ZnCoRhTa (#216) was studied in HSE, where its density of electronic states g(E) within roughly 0.2 eV on either side of the Fermi level equals 0.298 states/eV per atom, its near-EF spin polarization equals 99.16 % and its largest atomic spin magnetic moment equals 1.542 Bohr magnetons. Sr substituting for Ca in IrLaCa (#62) (1 in 8) was studied in GGA-PBEsol, where its substitution energy E_sub equals 0.2 eV. Cl substituting for S (site 2 of 5) in Pb8S5Se3 (Pm) (1 in 10) was studied in r²SCAN, where its cell parameter a equals 7.412 angstrom, its b-axis lattice constant equals 4.304 angstrom, its unit-cell parameter c equals 14.22 angstrom, its mean dopant-site bond length (CN = 6) equals 3.116 angstrom and its relative change in mean atomic volume equals 0.922 %. Ti substituting for Ta in Al₂Ta₃C (#213) (1 in 12) was studied in r²SCAN, where its substitution energy E_sub equals -0.4 eV. Experiment gives Al5LiO8 (P4332) a = 7.907 Å (cubic primitive, low-temperature form, stable below 1295 C). spinel Al₅LiO₈ was studied in r²SCAN, where its cell parameter a equals 7.906 angstrom. A (010) slab of dihafnium nitride (#58) (5.4 Å film) was studied in r2SCAN+D3(BJ)+SOC, where its work function equals 3.7 eV. Cl substituting for B in Pt₂SrB (#153) (1 in 9) was studied in HSE, where its substitution energy E_sub equals 0.4 eV. Within r2SCAN+D4, a neutral Cu vacancy defect in CuKS (#194) (24-atom cell) is found to have a calculated largest energy gap near the Fermi level of 1.127 eV and a calculated HOMO-LUMO gap of 0.000 eV. The (100) surface of Ti2Pt2Pd (P4/mbm) (7.3 Å film) was studied in LDA, where its density of electronic states g(E) within roughly 0.2 eV on either side of the Fermi level equals 1.335 states/eV per atom. Within HSE06+D3(BJ), a neutral S vacancy (site 3 of 3) in ZrSnS3Se (Cm) (36-atom cell, from the pure elements) (remark: doubtful: it includes the strain energy of another functional's geometry) is found to have a defect formation energy of 2.0 eV. Within GGA-PBEsol, a neutral Fe vacancy defect in tetragonal Heusler SnRh₂Fe (32-atom cell) is found to have a density of electronic states g(E) within roughly 0.4 eV on either side of the Fermi level of 0.704 states/eV per atom, a near-EF spin polarization of -44.18 %, a total spin magnetic moment of the cell of 26.7 Bohr magnetons and a largest atomic spin magnetic moment of 3.183 Bohr magnetons. Within HSE, InHg₂AgS₄ (#121) is found to have a calculated largest energy gap near the Fermi level of 0.869 eV and a calculated HOMO-LUMO gap of 0.869 eV.